[optB88-vdW//rev-vdW-DF2] N₂ adsorbate on the N/Ti-terminated TiN(100) facet (remark: the same calculation in rev-vdW-DF2 missed its lab check): E_ads (negative if bound) = -0.52 eV, formation energy (reference species: NH₃(g), H₂(g)) = 1.03 eV
[optB88-vdW//rev-vdW-DF2] NO on Si-terminated t-WSi₂(112), 1.24 nm² of surface per periodic cell (remark: not checked against measurements; the surface itself rearranges; at best metastable in rev-vdW-DF2): ΔE_ads per adsorbate (mean, 6.4 nm^-2, negative = exothermic) = -2.72 eV, ΔE_ads per adsorbate (mean, 7.2 nm^-2, negative = exothermic) = -2.64 eV, ΔE_ads per adsorbate (mean, 9.6 nm^-2, negative = exothermic) = -2.24 eV
[RPBE//r2SCAN+rVV10] amorphous Si2N2O with 1.7 NH2, 3.4 OH and 3.4 NH per nm², etch step (*NH)(*O)SiF2 + HCl(g) → (*O)SiClF2···*NH2 (HCl adding across the Si-N back bond; once the site has reacted with 1 HF), at the Si that starts bonded to F at 1.58, F at 1.60, O at 1.62 and N at 1.68 Å, 1.18 nm² cell (remark: r2SCAN+rVV10 missed its lab check on barriers; a higher saddle may lie on the way; a lower path may exist; its edge-sharing tetrahedra may be unusually reactive; one patch of a glass that a learned potential made; one site of one small amorphous model; other bonds change too; the saddle covers only a later part of the step; the surface is metastable, as it has a lower form): activation energy relative to the start of the reaction path = 0.71 eV, transition state energy E_TS referenced to the free reactants = 0.42 eV
[HSE06//r2SCAN+rVV10] AlN(0001) with a mixed termination of 75% Al–NH₂ and 25% Al–NH₃, after Cl replaces 1.0 × 10¹⁴ NH₂ per cm², simulation cell with a 1.00 nm² cross-section parallel to the surface (remark: the polar slab has an unscreened field): E_HOMO of the slab's top half (vs. vacuum level) = -6.11 eV, vacuum-referenced CBM projected on the upper half of the slab = -1.03 eV
[r2SCAN+rVV10//rev-vdW-DF2] the reaction SiH3SiH2SiH2* → SiH2SiH2* + SiH3* on Si-terminated tetragonal MoSi2(112) (remark: not checked against measurements): reaction energy at infinite separation of the adsorbed species = -0.91 eV
[HISS] (001) silicon with a Si₄O₅N₂ overlayer, Si dangling bond (backed by three Si, a centre of the Pb family) near the interface, 0.9 Å into the Si from interface 1, total charge 0, reaction: Si-H + H′2 → Si-H′ + HH′ (remark: one path at one site in one model; the same calculation in HSE06 missed its lab check): forward energy barrier = 2.23 eV, E_TS − E_FS = 2.10 eV, E_FS − E_IS = 0.13 eV
[RPBE//rev-vdW-DF2] surface reaction Zn(C₂H₅)₂(ads) + IrF₆(ads) → Zn(C₂H₅)₂F(ads) + IrF₅(ads) on Ir(111) (remark: the path may rise further; only an estimate, as no saddle converged; a reactant or product has no intact minimum): activation barrier from reactants adsorbed at infinite separation = 0.99 eV
[TASK on r2SCAN geometries] C1 Si1 in P6₃mc, prismatic-plane stacking fault on (112̄0), translation 1/2[11̄01], fault repeat distance of 31 Å (remark: not checked against measurements): calculated bandgap narrowing = 0.092 eV, valence band maximum relative to that of the perfect crystal = 0.088 eV, conduction-band-edge shift with respect to the defect-free crystal, ΔE_CBM = -0.004 eV
[LDA] layered hexagonal (held flat) Al0.67Sc0.33N with Gd on 2.08% of the cation sites, stress-free, one quasi-random Al31Sc16GdN48 cell (remark: the same calculation in HSE06 missed its lab check; 4f levels left out): calculated electronic band gap (counting any defect levels) = 1.27 eV
[LAK on r2SCAN geometries] amorphous oxide with a metal composition of In:Ga:Zn = 2:1:2, O atom (bonded to 1 In, 2 Ga and 1 Zn at 1.89 to 2.48 Å), quenched structure 4, no defects (remark: such values missed their lab check; a learned potential made the glass; the sign means little, as η is near 1): NQCC C_Q for ¹⁷O = -1.52 MHz
[ωB97M-V//ωB97X-D3(BJ)] the gas-phase dissociation CFCl⁺ → CCl + F⁺ (remark: not checked against measurements): dissociation energy at 0 K = 12.33 eV
[B3LYP-D4/C-PCM with no outer waters] aqueous [Pt(NH3)(H2O)3]²⁺, square planar, singlet: highest normal-mode frequency (harmonic) = 3770 1/cm